Relaxed structures from a DFT study of the aqueous cleavage of the Si-O bond of Si(OH)3-OCH3 (a cluster model of deposited SiO2) by water (helped by H3PO4); 3 further explicit waters

They can include metastable forms and fragments. Learned potentials proposed many of the starting structures.

The reactants' complex (1 C, 17 H, 12 O, 1 P and 1 Si atoms, singlet), relaxed in B3LYP-D4 in a continuum of water:
32
pbc="F F F"
C 0.104 -3.009 0.343
O 0.396 -1.74 0.951
Si 1.907 -1.047 0.978
O 2.984 -2.079 1.641
O 1.754 0.302 1.865
O 2.456 -0.786 -0.529
O -2.406 0.181 -1.142
O 0.693 2.347 0.563
P 0.468 2.326 -0.928
O -1.075 2.507 -1.272
O 1.089 3.7 -1.466
O 1.037 1.148 -1.677
O -1.803 -0.409 1.292
O -1.352 1.897 2.225
O -0.526 -0.825 -2.703
H 0.559 -3.823 0.926
H 0.483 -3.043 -0.69
H -0.987 -3.133 0.332
H 2.803 -2.453 2.516
H 1.378 1.104 1.404
H 1.991 -0.054 -1.02
H -1.812 -0.326 -1.77
H -3.316 0.092 -1.464
H -1.617 0.517 1.734
H -1.624 1.674 -1.218
H 1.082 3.793 -2.434
H -2.103 -0.215 0.335
H -0.922 -0.907 1.215
H -1 1.891 3.129
H -0.592 2.171 1.643
H 0.1 -0.132 -2.374
H -0.151 -1.668 -2.405

The products' complex (1 C, 17 H, 12 O, 1 P and 1 Si atoms, singlet), relaxed in B3LYP-D4 in a continuum of water:
32
pbc="F F F"
C 1.717 2.158 -2.321
O 0.96 1.056 -1.818
Si 1.042 -2.314 -0.303
O -0.535 -2.063 -0.711
O 2.017 -1.304 -1.127
O 1.386 -3.863 -0.701
O 1.192 -2.193 1.315
O -2.688 1.516 1.783
P -1.988 0.78 0.705
O -2.601 1.079 -0.706
O -0.46 1.152 0.537
O -2.055 -0.768 0.982
O -1.17 0.963 4.115
O 0.905 0.253 2.541
O -1.261 -0.229 -2.559
H 2.475 2.479 -1.589
H 2.221 1.824 -3.238
H 1.057 3.007 -2.561
H -1.497 -1.335 0.364
H 1.69 -0.402 -1.39
H 2.22 -4.253 -0.402
H 0.499 1.294 -0.985
H 1.099 -1.321 1.767
H -0.766 -1.536 -1.518
H -2.163 0.593 -1.477
H 1.711 0.727 2.8
H -1.798 1.189 3.391
H -1.603 0.252 4.612
H 0.223 0.446 3.242
H 0.144 0.847 1.298
H -1.554 -0.328 -3.478
H -0.421 0.296 -2.567

An intermediate (1 C, 17 H, 12 O, 1 P and 1 Si atoms, singlet), relaxed in B3LYP-D4 in a continuum of water:
32
pbc="F F F"
C -3.048 1.151 -0.169
O -2.309 -0.043 0.165
Si -0.826 -0.084 1.357
O -0.215 1.232 0.568
O -0.444 -1.59 0.845
O -1.812 0.101 2.658
O -1.981 -1.367 -2.01
O 2.671 -0.054 -0.983
P 1.515 -0.331 -1.905
O 2.115 -0.401 -3.385
O 0.551 0.941 -2.002
O 0.692 -1.562 -1.603
O 2.3 2.107 0.709
O 2.765 -1.042 1.527
O 0.614 -0.154 2.569
H -3.23 1.712 0.755
H -2.474 1.767 -0.874
H -4.005 0.85 -0.613
H 0.684 1.581 0.812
H -0.015 -1.668 -0.046
H -2.766 0.133 2.494
H -2.374 -2.253 -1.99
H -2.198 -0.622 -0.675
H -0.999 -1.511 -2.003
H 1.481 -0.691 -4.062
H 0.127 1.139 -1.124
H 2.558 1.395 0.077
H 2.815 1.929 1.511
H 2.748 -0.766 0.572
H 2.753 -2.011 1.519
H 0.804 0.618 3.128
H 1.503 -0.506 2.176
